Simulation summary

PET-OMat-S (machine-learned potential) predicts that the (100) surface of Ni7GaAs2 (I4/mmm) (5.4 Å film) (remark: doubtful: the cells may differ in a second way, such as a distortion that only some of them made, so their differences needn't come from the stated change) has a surface energy of 1.50 J/m^2.